DFT (LDA) predicts that the Pt2InAs (100) surface (Pmn21, orthorhombic) (3.7 Å thick layer) has an electronic density of states near the Fermi level (within about 0.2 eV) of 0.636 states/eV per atom. DFT-PBE gives CsRbFCl (P4mm, tetragonal) a calculated min. direct gap of 4.835 eV. DFT-PBE gives MgZnSe2 (P3m1, trigonal) an E_f of -0.97 eV atom⁻¹. DFT-PBE predicts that the LaSi2TaO8 (100) surface (I-4m2, tetragonal) (10.4 Å thick layer) has a nearest-neighbor distance averaged over all atoms of 1.740 angstrom, a vertical distance between the film's topmost and bottommost nuclei of 9.322 angstrom and a shortest interatomic distance of 1.597 angstrom. DFT-PBE gives Be2ZnCdO4 (Pm) a calculated largest gap near EF of 1.502 eV and a calculated occupied-unoccupied gap of 1.502 eV. DFT (r2SCAN) gives the CoCuAl (100) surface (I4mm, tetragonal) (4.3 Å thick layer) an electronic density of states near the Fermi level (within about 0.2 eV) of 1.075 states/eV per atom. PBE+D3 predicts that the (111) surface plane of Cu (copper) (12.6 Å thick layer) has an electronic density of states near the Fermi level (within about 0.2 eV) of 0.308 states/eV per atom. WC predicts that the (001) surface of FeS (Pnma) (11.1 Å film) (remark: doubtful) has a specific surface energy of 0.85 J/m².